Relaxed structures from a DFT study of these cases:
- C on O's site with added F near the interface of amorphous HfO2 on amorphous In2O3
- C on O's site near the interface of amorphous HfO2 on amorphous In2O3

They can include metastable forms and reference structures, such as a clean host or a free molecule. Learned potentials proposed many of the starting structures, and made any amorphous part.

A periodic cell (CHf40In52O157, charge +5, net moment 1 μB), relaxed in r2SCAN:
250
Lattice="11 0 0 0 11 0 0 0 26.2338" pbc="T T T"
O 10.869 9.456 0.045
Hf 7.723 8.117 0.242
Hf 5.675 5.358 0.293
O 9.527 7.141 0.321
O 5.834 9.427 0.304
In 1.886 5.555 0.417
O 1.066 0.758 0.549
O 0.011 4.505 0.468
O 3.954 6.3 0.518
In 9.799 0.191 0.6
O 7.727 0.853 0.739
O 2.738 3.585 0.978
O 2.697 9.508 1.173
In 0.77 2.769 1.297
In 4.326 8.193 1.287
In 5.759 0.27 1.434
O 3.811 1.188 1.615
O 6.516 7.093 1.62
O 8.616 9.277 1.774
O 9.915 1.893 1.919
In 10.671 8.307 1.912
In 7.944 2.789 2.027
O 5.687 4.44 2.045
O 1.482 7.081 2.041
In 2.126 0.102 2.428
O 6.141 1.914 2.715
In 4.244 2.995 2.702
O 8.437 4.711 2.751
O 1.16 4.95 2.913
O 0.247 10.111 3.078
O 1.403 1.958 3.219
In 6.725 5.797 3.275
O 4.236 7.526 3.313
O 5.635 10.142 3.359
In 7.481 9.135 3.479
In 10.217 5.265 3.562
In 2.491 6.418 3.843
O 10.235 7.41 3.822
In 10.327 1.433 3.953
O 8.297 2.056 4.174
O 3.584 4.498 4.155
O 7.325 7.385 4.525
O 2.683 10.541 4.5
In 1.717 3.531 4.628
In 6.365 0.988 4.652
O 4.324 2.03 4.738
In 4.215 9.078 4.729
O 10.605 3.422 4.751
In 0.834 9.517 5.025
O 7.865 10.443 5.024
O 6.479 4.877 5.176
O 2.322 7.98 5.345
In 8.308 3.546 5.63
O 9.312 5.381 5.604
O 10.703 0.409 5.71
O 1.48 5.474 5.667
In 9.291 7.405 5.744
In 4.771 3.767 5.864
In 3.169 0.82 6.128
O 6.635 2.457 6.305
O 5.116 10.941 6.34
O 1.868 2.421 6.401
In 6.275 6.64 6.358
O 4.835 8.161 6.506
O 10.513 8.895 6.551
In 8.997 10.455 6.721
In 10.926 4.741 6.926
O 4.58 5.522 7.132
In 2.695 6.607 7.083
O 7.759 8.026 7.071
O 9.688 3.027 7.418
In 0.35 1.491 7.527
O 1.919 10.82 7.664
In 5.875 1.363 7.88
O 4.312 2.875 7.897
In 5.793 9.402 7.902
O 10.128 6.404 8.025
O 7.461 5.134 8.241
O 7.428 10.825 8.156
O 1.677 4.858 8.285
O 10.142 0.004 8.475
O 1.731 7.607 8.614
In 0.46 9.242 8.594
In 5.621 4.475 8.839
In 8.301 7.082 8.896
O 4.718 10.95 9.131
In 8.618 3.528 9.238
O 6.255 7.842 9.237
In 2.774 3.461 9.426
O 1.268 1.959 9.45
O 6.622 2.554 9.494
In 0.56 6.076 9.59
In 2.648 0.232 9.672
O 9.585 8.668 9.726
In 8.63 10.87 10.001
O 10.294 4.455 10.055
O 4.252 4.705 10.229
O 1.46 9.768 10.51
O 9.133 1.955 10.686
In 5.595 1.138 10.885
O 3.583 1.603 11.039
O 6.652 10.269 11.001
In 0.132 2.854 11.129
O 8.1 6.743 11.073
In 5.673 8.387 11.12
O 3.856 7.429 11.249
O 7.539 4.617 11.289
O 1.965 4.036 11.443
O 0.594 6.885 11.547
C 7.708 5.761 11.815
In 9.896 8.302 11.758
In 3.585 5.475 12.043
In 2.15 8.412 12.013
O 9.104 10.279 11.977
In 8.165 2.881 12.526
O 6.685 1.426 12.577
O 0.858 1.625 12.786
In 2.892 2.453 12.887
O 10.103 3.801 12.858
O 6.3 8.456 13.126
O 4.364 3.874 13.159
In 0.039 5.601 13.204
O 0.361 9.11 13.232
In 7.256 10.429 13.2
O 3.465 9.369 13.34
In 10.422 0.012 13.394
O 9.529 7.171 13.487
O 2.812 6.626 13.694
In 7.48 6.644 13.92
O 9.217 1.656 13.993
O 1.383 4.136 14.193
O 7.2 3.691 14.31
O 5.433 6.13 14.283
O 3.678 1.217 14.508
Hf 0.066 2.664 14.628
Hf 4.447 8.026 14.615
O 8.891 9.588 14.618
In 2.351 10.582 14.659
Hf 5.29 4.173 14.924
O 6.903 0.373 15.138
O 0.516 0.547 15.148
Hf 10.564 8.293 15.122
O 0.293 6.373 15.243
Hf 2.228 5.602 15.506
O 1.398 8.902 15.544
Hf 7.93 2.251 15.638
O 9.645 3.681 15.63
O 6.181 8.328 15.7
O 3.456 3.974 15.86
O 8.329 6.363 15.964
O 3.891 9.776 15.983
Hf 4.922 0.611 16.165
O 3.434 7.165 16.229
O 5.894 2.55 16.32
O 0.907 2.509 16.547
Hf 8.148 10.15 16.495
O 9.171 0.894 16.579
O 5.737 5.226 16.752
O 10.111 9.381 16.879
Hf 6.694 7.041 17.076
Hf 9.252 4.86 17.186
Hf 2.338 8.589 17.312
Hf 0.134 0.827 17.405
O 1.763 5.135 17.4
O 8.066 3.264 17.475
O 6.257 10.672 17.456
O 3.66 1.175 17.583
Hf 2.547 3.195 17.648
O 7.961 8.444 17.769
O 1.5 10.414 17.868
O 0.705 7.567 18.047
Hf 6.275 3.93 18.118
O 7.634 5.59 18.421
O 4.38 3.454 18.538
O 10.546 4.57 18.676
O 8.501 10.457 18.791
O 1.502 1.728 18.901
Hf 10.015 8.669 18.889
O 10.085 1.605 19.023
O 5.879 7.74 19.039
O 3.268 9.112 19.049
Hf 6.623 9.685 19.134
Hf 2.949 0.193 19.34
Hf 1.18 5.886 19.315
O 3.109 6.369 19.547
O 2.103 3.947 19.615
O 8.978 7.333 19.938
O 4.991 10.656 19.947
Hf 0.19 3.011 20.081
O 6.069 4.476 20.165
Hf 7.158 6.398 20.34
O 10.5 9.999 20.289
Hf 8.957 0.632 20.428
Hf 3.987 7.787 20.442
Hf 4.065 3.648 20.517
O 0.418 7.535 20.546
O 7.183 1.805 20.563
O 3.688 1.685 20.75
O 0.264 4.963 21.133
O 7.23 10.209 21.062
O 1.955 10.748 21.156
O 9.567 2.517 21.333
O 8.475 5.125 21.269
O 5.497 6.936 21.434
Hf 5.647 0.759 21.564
Hf 0.842 9.147 21.749
Hf 7.449 3.49 21.82
O 1.09 2.501 21.925
Hf 9.908 6.559 21.85
O 3.202 4.736 21.953
O 2.751 8.113 21.976
O 7.845 7.532 22.104
O 5.366 2.824 22.181
O 9.297 0.155 22.393
O 10.02 8.55 22.671
O 4.243 10.926 22.738
Hf 2.458 1.069 22.781
Hf 8.076 9.566 22.909
Hf 1.317 4.444 22.957
O 6.422 4.87 23.059
O 0.726 6.496 23.106
Hf 10.231 1.804 23.271
Hf 6.4 6.869 23.411
O 6.774 0.351 23.503
O 8.19 2.82 23.525
Hf 4.44 4.367 23.57
O 0.794 0.584 23.736
O 6.173 8.882 23.652
O 3 2.795 23.785
O 1.174 9.028 23.843
O 4.5 6.433 23.884
O 10.79 3.659 24.004
O 9.351 6.252 23.95
Hf 2.598 7.301 23.95
O 2.482 5.198 24.485
Hf 5.01 10.311 24.532
Hf 10.476 7.861 24.71
O 8.59 9.014 24.842
O 3.113 0.39 24.882
O 9.365 1.162 25.029
O 3.544 8.865 24.951
Hf 7.422 1.771 25.085
O 5.025 3.818 25.435
In 9.43 4.7 25.356
O 6.898 6.552 25.39
O 5.493 1.079 25.616
O 1.29 7.317 25.606
Hf 1.796 10.027 25.58
In 3.591 2.191 25.851
O 7.8 3.608 26.182

A periodic cell (CHf40In52O157, charge +6), relaxed in r2SCAN:
250
Lattice="11 0 0 0 11 0 0 0 26.2338" pbc="T T T"
O 7.753 3.673 0.009
O 10.844 9.504 0.022
Hf 5.737 5.346 0.316
O 9.516 7.174 0.318
Hf 7.683 8.134 0.286
O 5.746 9.379 0.342
O 3.994 6.28 0.433
O 1.003 0.853 0.543
O 10.963 4.562 0.498
In 1.852 5.612 0.484
In 9.763 0.219 0.656
O 7.674 0.875 0.761
O 2.708 3.639 0.974
O 2.691 9.72 1.044
In 4.022 8.172 1.233
In 0.741 2.864 1.408
In 5.681 0.255 1.456
O 3.762 1.252 1.62
O 6.659 6.95 1.586
O 8.603 9.322 1.751
In 10.798 8.271 1.858
O 9.881 1.935 1.952
O 1.667 7.224 1.977
In 7.891 2.766 2.067
O 5.646 4.432 2.071
In 2.077 0.147 2.415
O 6.086 1.905 2.733
In 4.204 3.015 2.733
O 1.091 4.739 2.961
O 8.335 4.583 3.077
O 0.225 10.106 3.06
O 4.277 7.456 3.25
O 1.35 1.918 3.295
In 6.612 5.824 3.318
O 5.613 10.16 3.386
In 7.478 9.183 3.452
In 10.209 5.251 3.578
In 2.402 6.377 3.749
O 10.246 7.392 3.764
In 10.294 1.407 3.981
O 8.257 1.933 4.174
O 3.537 4.515 4.181
O 7.285 7.437 4.511
O 2.683 10.506 4.478
In 4.192 9.012 4.648
In 6.332 0.977 4.665
In 1.65 3.522 4.678
O 4.296 2.047 4.754
O 10.5 3.381 4.866
In 0.827 9.486 4.988
O 7.824 10.389 5.076
O 6.413 4.953 5.223
O 2.312 7.937 5.299
In 8.27 3.607 5.437
In 9.219 7.461 5.64
O 10.703 0.379 5.733
O 9.283 5.439 5.654
O 1.405 5.481 5.683
In 4.727 3.799 5.864
In 3.153 0.8 6.088
O 6.639 2.54 6.272
O 5.128 0.011 6.37
O 1.883 2.411 6.44
In 6.238 6.712 6.377
O 4.811 8.229 6.485
O 10.513 8.857 6.532
In 8.996 10.447 6.73
In 10.855 4.774 6.947
In 2.649 6.614 7.058
O 7.77 8.034 7.086
O 4.554 5.566 7.156
In 0.321 1.51 7.523
O 9.739 3.037 7.527
O 1.906 10.809 7.656
In 5.925 1.414 7.84
O 4.33 2.906 7.904
In 5.773 9.466 7.879
O 10.139 6.425 8.139
O 7.442 10.852 8.168
O 1.67 4.885 8.297
O 7.505 5.176 8.344
In 0.451 9.228 8.537
O 10.153 10.971 8.5
O 1.786 7.64 8.691
In 5.65 4.477 8.777
In 8.287 7.113 8.927
O 4.726 0.003 9.124
O 6.211 7.901 9.201
In 8.654 3.559 9.279
In 2.789 3.495 9.391
O 1.275 2.004 9.451
O 6.66 2.572 9.475
In 2.655 0.295 9.6
In 0.582 6.074 9.623
O 9.57 8.654 9.821
In 8.637 10.867 10.021
O 10.292 4.517 10.212
O 4.302 4.689 10.197
O 1.4 9.871 10.486
O 9.166 1.945 10.726
In 5.596 1.19 10.823
O 3.572 1.599 11.025
O 6.682 10.306 10.992
In 0.162 2.853 11.13
O 7.721 6.827 11.165
In 5.833 8.335 11.155
O 7.541 4.6 11.297
O 2.017 4.09 11.509
O 3.996 7.339 11.464
O 0.72 6.931 11.579
In 2.248 8.443 11.678
C 7.339 5.752 11.799
In 9.989 8.319 11.821
In 3.79 5.331 12.057
O 9.075 10.255 12.071
O 6.652 1.521 12.535
In 8.191 2.917 12.543
O 0.888 1.625 12.769
In 2.908 2.394 12.885
O 10.148 3.742 12.912
O 6.71 5.902 12.908
O 4.529 3.654 13.093
In 0.099 5.524 13.128
O 6.151 8.704 13.227
In 7.202 10.597 13.156
In 10.508 0.076 13.298
O 9.557 7.035 13.402
O 0.288 9.134 13.405
O 3.173 9.135 13.369
O 9.227 1.619 13.996
O 1.454 4.082 14.234
O 4.014 6.01 14.167
In 7.692 7.384 14.203
O 7.205 3.647 14.346
O 3.655 1.128 14.464
Hf 0.093 2.635 14.686
Hf 4.379 8.084 14.666
In 2.324 10.519 14.702
O 8.735 9.221 14.813
Hf 5.281 4.099 14.892
O 0.696 6.534 14.904
O 6.967 0.379 15.137
O 0.511 0.519 15.132
Hf 10.679 8.285 15.239
Hf 7.941 2.256 15.63
Hf 2.383 5.508 15.553
O 6.153 7.736 15.564
O 9.666 3.671 15.657
O 1.429 8.991 15.815
O 4.118 9.764 15.777
O 3.515 3.805 15.911
Hf 4.91 0.614 16.142
O 8.627 6.444 16.161
O 5.861 2.535 16.265
O 3.307 7.242 16.269
O 9.219 0.958 16.593
O 0.893 2.411 16.596
O 5.804 5.215 16.63
Hf 8.186 10.244 16.566
O 10.168 9.598 16.984
Hf 9.247 4.78 17.244
Hf 6.847 6.962 17.244
O 1.707 5.04 17.336
O 6.225 10.613 17.402
Hf 0.128 0.693 17.471
O 3.569 1.071 17.52
O 8.002 3.205 17.491
Hf 2.216 8.381 17.602
Hf 2.517 3.111 17.668
O 7.968 8.522 17.717
O 0.415 7.418 17.935
Hf 6.216 3.901 18.084
O 1.431 10.25 18.17
O 7.607 5.499 18.467
O 4.373 3.316 18.563
O 10.53 4.473 18.7
O 8.393 10.523 18.818
Hf 9.938 8.667 18.923
O 1.528 1.701 18.95
O 5.921 7.697 19.018
O 3.487 9.178 19.02
O 10.112 1.531 19.066
O 2.835 6.72 19.155
Hf 6.553 9.708 19.155
Hf 1.037 5.819 19.31
Hf 2.958 0.189 19.399
O 2.116 3.99 19.602
O 8.839 7.359 19.927
O 5.037 10.827 19.919
Hf 0.197 2.949 20.129
O 5.994 4.482 20.134
O 10.39 9.984 20.342
Hf 7.088 6.378 20.432
Hf 3.89 7.769 20.416
Hf 8.92 0.635 20.481
O 0.322 7.538 20.471
O 7.172 1.827 20.615
Hf 4.065 3.595 20.552
O 3.614 1.672 20.852
O 0.235 4.939 21.115
O 7.193 10.203 21.091
O 1.91 10.723 21.179
O 8.471 5.102 21.256
O 9.561 2.5 21.365
O 5.411 7.01 21.406
Hf 5.652 0.775 21.637
Hf 0.765 9.14 21.744
O 1.079 2.49 21.939
Hf 7.432 3.498 21.861
O 3.208 4.808 21.876
Hf 9.858 6.542 21.887
O 2.661 8.099 21.902
O 7.787 7.494 22.141
O 5.352 2.835 22.203
O 9.27 0.162 22.448
O 9.953 8.533 22.661
O 4.223 10.894 22.738
Hf 2.464 1.078 22.79
Hf 8.042 9.575 22.937
Hf 1.309 4.441 22.958
O 6.359 4.956 22.953
O 0.721 6.503 23.022
Hf 10.203 1.809 23.333
Hf 6.307 6.933 23.444
O 6.75 0.397 23.531
O 8.163 2.884 23.578
Hf 4.392 4.429 23.571
O 6.126 8.938 23.641
O 2.963 2.858 23.732
O 0.785 0.607 23.798
O 4.416 6.494 23.831
O 1.102 9.051 23.816
Hf 2.513 7.322 23.947
O 10.78 3.678 24.003
O 9.368 6.243 23.951
O 2.459 5.218 24.462
Hf 4.957 10.317 24.579
Hf 10.418 7.894 24.73
O 3.107 0.491 24.839
O 8.543 9.02 24.847
O 3.447 8.921 24.915
O 9.316 1.196 25.068
Hf 7.368 1.806 25.133
O 6.879 6.575 25.349
O 5.055 3.826 25.386
In 9.416 4.714 25.373
Hf 1.701 10.187 25.503
O 5.455 1.081 25.649
O 1.211 7.28 25.563
In 3.57 2.259 25.866

A periodic cell (CHf40In52O157, charge +6), relaxed in r2SCAN:
250
Lattice="11 0 0 0 11 0 0 0 26.2338" pbc="T T T"
O 10.908 9.412 0.138
Hf 5.562 5.447 0.278
O 9.441 7.033 0.277
Hf 7.717 8.138 0.266
O 5.837 9.457 0.287
O 1.077 0.75 0.543
O 3.881 6.448 0.467
In 9.751 0.144 0.567
O 7.695 0.832 0.683
O 10.774 4.568 0.823
O 2.648 3.65 0.893
In 1.842 5.686 0.863
O 2.926 9.736 1.209
In 0.784 2.744 1.306
In 5.696 0.32 1.397
In 4.343 8.235 1.474
O 3.775 1.328 1.597
O 6.474 7.182 1.639
O 8.706 9.302 1.74
O 9.927 1.856 1.842
In 7.955 2.78 1.988
O 5.526 4.593 2.049
In 10.855 8.454 2.077
O 1.695 7.455 2.192
In 2.194 0.184 2.537
O 6.124 1.994 2.622
In 4.202 3.08 2.736
O 1.317 4.958 2.92
In 10.238 5.203 2.939
O 8.244 4.659 3.008
O 1.408 2.024 3.282
In 6.512 5.943 3.331
O 0.324 10.223 3.27
O 5.674 10.165 3.279
In 7.514 9.175 3.409
O 4.384 7.492 3.486
O 10.068 7.216 3.578
In 10.351 1.409 3.901
In 2.434 6.566 3.939
O 8.332 1.983 4.041
O 3.572 4.539 4.274
In 6.448 1.006 4.547
O 10.463 3.593 4.498
O 2.855 10.638 4.515
O 7.297 7.491 4.566
O 4.449 2.059 4.667
In 1.593 3.71 4.687
In 4.371 9.133 4.87
O 7.979 10.439 4.959
O 6.485 4.991 5.196
In 8.406 3.713 5.28
In 1.058 9.782 5.301
In 9.272 7.457 5.497
O 2.445 8.133 5.475
O 10.712 0.517 5.741
O 1.439 5.664 5.723
In 4.885 3.797 5.821
In 3.323 1.004 6.109
O 9.14 5.519 6.073
O 6.801 2.538 6.163
O 5.269 10.847 6.184
O 1.864 2.614 6.49
In 6.446 6.577 6.548
O 10.544 8.846 6.457
O 4.901 8.035 6.65
In 9.065 10.429 6.689
In 10.884 5.028 7.09
In 2.862 6.74 7.128
O 7.846 8.093 7.164
O 4.665 5.383 7.325
O 9.845 3.12 7.417
O 1.992 10.904 7.396
In 0.337 1.535 7.534
O 4.317 2.508 7.54
In 6.103 1.355 7.685
In 5.935 9.383 7.909
O 7.548 10.858 8.131
O 1.731 5.017 8.22
O 7.522 5.301 8.401
O 10.412 6.758 8.406
O 10.264 10.92 8.448
In 2.81 3.383 8.65
In 0.316 8.91 8.624
O 2.027 7.644 8.805
O 4.81 10.98 8.919
In 8.423 7.183 9.024
In 5.731 4.651 9.092
In 8.708 3.537 9.17
O 6.641 2.661 9.327
In 2.706 0.163 9.4
O 6.25 7.796 9.351
O 1.421 2.024 9.451
In 0.873 5.995 9.838
O 9.494 8.837 9.924
O 10.401 4.454 9.962
In 8.766 10.921 10.017
O 4.07 4.337 10.144
O 1.437 9.829 10.296
In 5.637 1.214 10.648
O 9.214 2.011 10.674
O 6.72 10.409 10.857
O 3.636 1.065 11.076
In 0.232 2.952 11.155
O 7.537 4.681 11.22
O 8.268 6.81 11.248
In 5.817 8.47 11.201
O 0.588 7.206 11.528
O 1.664 4.73 11.585
C 7.693 5.811 11.84
In 2.157 8.623 11.805
O 4.129 7.284 11.989
In 9.968 8.471 11.956
In 3.667 5.167 12.059
O 9.091 10.406 12.125
O 6.658 1.685 12.378
In 8.251 3.03 12.547
In 3.044 1.84 12.844
O 0.955 1.855 12.91
O 10.164 3.928 12.89
O 4.347 3.395 12.979
O 7.233 5.937 13.013
In 0.366 5.709 13.097
O 6.548 8.877 13.062
O 0.633 9.478 13.148
In 7.202 10.832 13.072
O 3.434 9.406 13.233
In 10.347 0.01 13.659
O 9.836 7.222 13.759
O 9.236 1.729 14.049
O 2.124 6.832 14.072
O 4.276 5.584 14.225
In 7.738 7.649 14.227
Hf 4.017 7.741 14.293
O 7.139 3.488 14.353
O 3.745 0.916 14.545
O 1.107 4.449 14.621
Hf 0.041 2.776 14.732
In 2.178 10.319 14.658
Hf 5.204 3.817 14.798
O 9.085 9.524 14.789
O 5.829 7.513 15.077
O 6.961 0.311 15.176
O 0.583 0.528 15.282
Hf 2.579 5.42 15.622
Hf 10.454 8.12 15.652
Hf 7.948 2.23 15.761
O 9.537 3.678 15.753
O 1.323 8.673 15.806
O 3.427 3.595 15.864
O 3.767 9.615 15.953
Hf 4.867 0.445 16.155
O 5.868 2.382 16.369
O 7.87 7.964 16.427
O 5.733 5.069 16.474
O 10.163 6.391 16.504
O 3.697 7.07 16.465
O 9.204 0.819 16.615
Hf 8.121 10.103 16.618
O 0.8 2.49 16.677
Hf 6.137 6.991 16.965
O 10.102 9.425 17.249
O 6.094 10.151 17.269
Hf 9.337 4.834 17.388
Hf 2.581 8.57 17.425
Hf 0.152 0.696 17.468
O 3.582 1.075 17.522
O 1.916 5.05 17.468
O 8.014 3.146 17.644
Hf 2.527 3.035 17.7
Hf 6.239 3.892 18.04
O 7.505 5.677 18.121
O 1.557 10.269 18.08
O 1.04 7.527 18.28
O 4.38 3.355 18.562
O 10.623 4.452 18.803
O 8.153 10.288 18.77
O 6.051 7.739 18.881
O 1.491 1.633 18.969
O 10.072 1.472 19.054
Hf 10.406 8.563 19.138
O 3.693 9.101 19.174
Hf 6.263 9.735 19.234
Hf 2.97 0.214 19.427
Hf 1.288 5.774 19.405
O 2.116 3.844 19.672
O 3.214 6.243 19.7
O 9.011 7.323 19.675
O 5.035 0.167 19.801
Hf 0.19 2.926 20.143
O 6.113 4.535 20.071
Hf 7.214 6.444 20.212
Hf 8.841 0.56 20.381
O 10.43 10.027 20.438
Hf 4.075 3.684 20.536
O 7.187 1.826 20.589
O 0.448 7.573 20.721
Hf 3.851 7.726 20.711
O 3.533 1.756 20.915
O 7.042 10.187 21.11
O 2.072 10.598 21.125
O 0.313 4.95 21.2
O 8.524 5.155 21.154
O 9.54 2.501 21.316
O 5.567 7.072 21.353
Hf 5.654 0.85 21.658
Hf 7.496 3.529 21.774
Hf 9.94 6.545 21.936
O 1.028 2.498 22.014
O 3.194 4.745 21.962
O 7.9 7.551 21.998
Hf 0.813 9.305 22.067
O 5.386 2.876 22.152
O 2.644 8.063 22.211
O 9.123 0.197 22.354
Hf 2.482 1.054 22.741
O 4.251 10.864 22.707
O 10 8.554 22.79
Hf 8.048 9.568 22.933
O 6.438 4.899 22.975
Hf 1.317 4.414 23.06
O 0.675 0.275 23.244
Hf 10.192 1.779 23.22
O 0.621 6.412 23.282
Hf 6.509 6.848 23.406
O 6.74 0.355 23.531
O 8.182 2.81 23.489
Hf 4.443 4.405 23.575
O 6.179 8.862 23.652
O 2.994 2.784 23.769
O 9.195 6.218 23.915
O 4.567 6.458 23.86
O 1.155 8.925 24.083
O 10.802 3.586 24.151
Hf 2.597 7.228 24.178
O 2.563 5.162 24.476
Hf 4.992 10.262 24.555
O 2.989 0.402 24.789
Hf 10.448 7.795 24.818
O 8.58 9.034 24.878
O 9.362 1.095 24.968
O 3.545 8.862 25.031
Hf 7.41 1.76 25.073
O 5.035 3.853 25.43
In 9.411 4.744 25.423
O 6.861 6.575 25.408
O 5.423 1.091 25.57
O 1.211 7.133 25.742
Hf 1.856 10.026 25.742
In 3.559 2.224 25.824
O 7.824 3.574 26.182

A periodic cell (CHf40In52O157, charge +6), relaxed in r2SCAN:
250
Lattice="11 0 0 0 11 0 0 0 26.2338" pbc="T T T"
O 7.786 3.681 0.006
O 10.865 9.525 0.026
Hf 5.69 5.399 0.327
O 9.523 7.182 0.296
Hf 7.71 8.162 0.257
O 5.779 9.426 0.334
O 10.99 4.594 0.497
In 1.846 5.677 0.505
O 3.974 6.355 0.485
In 9.804 0.252 0.62
O 1.054 0.866 0.56
O 7.704 0.896 0.757
O 2.74 3.679 0.985
O 2.723 9.705 1.069
In 4.143 8.238 1.3
In 5.708 0.301 1.436
In 0.789 2.903 1.422
O 3.782 1.268 1.613
O 6.649 7.064 1.659
O 8.625 9.333 1.739
O 9.932 1.97 1.902
In 10.751 8.309 1.871
In 7.93 2.762 2.047
O 1.567 7.232 2.037
O 5.63 4.48 2.078
In 2.113 0.149 2.427
O 6.099 1.947 2.732
In 4.197 3.028 2.732
O 1.109 4.735 2.965
O 8.361 4.564 3.089
O 0.211 10.16 3.088
O 1.41 1.933 3.327
In 6.651 5.792 3.329
O 4.24 7.497 3.307
O 5.609 10.141 3.341
In 7.419 9.066 3.371
In 10.231 5.274 3.593
O 10.087 7.404 3.734
In 2.399 6.394 3.761
In 10.345 1.356 3.898
O 8.306 1.841 4.11
O 3.548 4.484 4.221
O 2.682 10.499 4.482
In 6.375 0.893 4.603
O 7.142 7.408 4.568
O 4.32 1.97 4.749
In 1.633 3.557 4.72
In 4.217 9.022 4.75
O 10.497 3.363 4.801
In 0.817 9.496 5.014
O 7.836 10.259 5.026
O 6.463 4.847 5.232
O 2.282 7.97 5.309
In 8.349 3.506 5.417
In 9.075 7.492 5.607
O 10.72 0.385 5.702
O 1.35 5.522 5.655
O 9.243 5.451 5.689
In 4.815 3.706 5.826
In 3.175 0.776 6.088
O 6.736 2.36 6.235
O 5.119 10.806 6.295
In 6.183 6.511 6.477
O 10.423 8.84 6.509
O 1.94 2.501 6.571
O 4.705 8.029 6.585
In 8.993 10.478 6.672
In 10.771 4.892 7.013
In 2.651 6.685 7.045
O 7.635 7.916 7.139
O 4.473 5.385 7.239
O 9.687 2.99 7.377
In 0.298 1.457 7.472
O 1.901 10.832 7.588
In 5.95 1.24 7.777
O 4.443 2.728 7.751
In 5.807 9.271 7.891
O 7.426 10.725 8.138
O 1.563 4.982 8.207
O 7.36 5.07 8.343
O 10.152 6.526 8.277
O 10.127 10.966 8.462
In 2.699 3.385 8.625
In 0.279 9.086 8.592
O 1.741 7.634 8.68
In 5.548 4.388 8.998
In 8.248 7.024 8.974
In 8.543 3.355 9.121
O 4.686 10.86 9.063
O 6.222 7.722 9.335
O 1.336 1.983 9.384
O 6.58 2.414 9.482
In 2.596 0.157 9.577
In 0.627 6.011 9.766
O 9.397 8.739 9.817
O 10.225 4.334 9.868
In 8.596 10.793 9.998
O 3.907 4.317 10.149
O 1.275 9.854 10.498
O 9.156 1.889 10.707
In 5.509 0.961 10.784
In 0.212 2.892 10.935
O 6.662 10.179 10.966
O 8.491 6.436 11.15
O 3.504 1.204 11.195
O 7.474 4.457 11.173
O 3.759 7.363 11.182
In 5.577 8.352 11.158
O 1.388 4.695 11.506
C 8.426 5.233 11.569
O 0.506 7.155 11.554
In 9.802 8.366 11.841
In 3.415 5.393 11.921
In 2.108 8.515 11.886
O 9.043 10.349 12.09
In 7.982 2.716 12.41
O 9.261 4.714 12.418
O 6.475 1.341 12.548
O 0.854 1.891 12.694
In 3.023 2.207 12.93
O 4.231 3.849 13.107
In 0.109 5.694 13.118
O 6.208 8.563 13.145
In 10.582 0.192 13.155
In 7.193 10.459 13.233
O 3.373 9.26 13.33
O 0.307 9.209 13.352
O 9.456 7.221 13.541
O 9.313 1.843 13.842
O 2.983 6.48 13.755
O 5.647 6.133 14.119
O 7.113 3.59 14.192
O 1.165 4.156 14.221
In 7.516 7.203 14.284
O 3.668 1.121 14.552
Hf 4.376 7.929 14.624
Hf 0.083 2.619 14.811
Hf 5.292 4.26 14.839
O 8.663 9.341 14.796
In 2.364 10.453 14.753
O 0.571 0.534 14.998
O 6.964 0.455 15.136
O 0.361 6.506 15.091
Hf 10.573 8.376 15.188
Hf 2.19 5.586 15.504
Hf 7.911 2.335 15.603
O 9.625 3.762 15.592
O 6.152 8.138 15.723
O 1.418 8.894 15.749
O 3.442 3.978 15.827
O 4.028 9.735 15.894
Hf 4.921 0.613 16.182
O 8.477 6.468 16.153
O 5.879 2.598 16.296
O 3.377 7.133 16.262
O 9.26 1.018 16.465
O 0.901 2.388 16.619
Hf 8.171 10.287 16.561
O 5.776 5.272 16.694
O 10.168 9.648 16.974
Hf 9.241 4.868 17.234
Hf 6.751 7.06 17.247
O 1.624 5.071 17.351
O 6.245 10.663 17.424
Hf 0.109 0.711 17.527
O 8.038 3.273 17.457
Hf 2.306 8.427 17.529
O 3.622 1.169 17.558
Hf 2.537 3.2 17.662
O 8.004 8.547 17.783
O 0.494 7.512 17.986
O 1.514 10.325 18.048
Hf 6.235 3.945 18.082
O 4.36 3.441 18.549
O 7.609 5.563 18.477
O 10.499 4.544 18.724
O 8.409 10.614 18.797
Hf 9.962 8.681 18.914
O 1.529 1.752 18.953
O 3.464 9.213 19.047
O 10.106 1.596 19.059
O 5.913 7.771 19.067
O 2.893 6.719 19.161
Hf 6.59 9.762 19.172
Hf 1.06 5.877 19.309
Hf 2.978 0.237 19.383
O 2.119 4.034 19.604
O 5.051 10.86 19.921
O 8.9 7.364 19.954
Hf 0.205 3.011 20.129
O 6.022 4.497 20.156
O 10.433 10.03 20.294
Hf 7.115 6.404 20.419
Hf 3.918 7.791 20.418
Hf 8.931 0.681 20.481
O 0.356 7.571 20.506
O 7.185 1.863 20.618
Hf 4.074 3.649 20.551
O 3.639 1.722 20.835
O 0.255 4.984 21.131
O 7.223 10.247 21.091
O 1.929 10.77 21.17
O 8.476 5.139 21.28
O 9.576 2.539 21.362
O 5.424 6.988 21.422
Hf 5.657 0.821 21.632
Hf 0.794 9.182 21.74
O 1.092 2.536 21.943
Hf 7.437 3.534 21.864
O 3.216 4.84 21.895
Hf 9.876 6.582 21.878
O 2.686 8.125 21.914
O 7.796 7.547 22.13
O 5.357 2.87 22.215
O 9.299 0.189 22.435
O 9.975 8.575 22.656
O 4.235 10.934 22.734
Hf 2.471 1.113 22.791
Hf 8.062 9.607 22.933
Hf 1.317 4.483 22.974
O 6.383 4.963 23.008
O 0.714 6.54 23.07
Hf 10.223 1.847 23.32
Hf 6.341 6.947 23.445
O 6.765 0.422 23.523
O 8.182 2.9 23.57
Hf 4.405 4.457 23.582
O 6.153 8.956 23.655
O 0.8 0.645 23.793
O 2.974 2.887 23.751
O 1.13 9.089 23.812
O 9.349 6.286 23.95
O 4.449 6.519 23.865
O 10.787 3.713 24.01
Hf 2.546 7.359 23.95
O 2.474 5.259 24.476
Hf 4.98 10.355 24.564
Hf 10.449 7.917 24.713
O 3.121 0.508 24.846
O 8.575 9.059 24.846
O 3.482 8.956 24.904
O 9.335 1.212 25.049
Hf 7.396 1.834 25.122
O 5.043 3.879 25.418
In 9.432 4.759 25.382
O 6.869 6.604 25.386
Hf 1.744 10.179 25.524
O 5.474 1.127 25.638
O 1.249 7.351 25.576
In 3.57 2.282 25.866
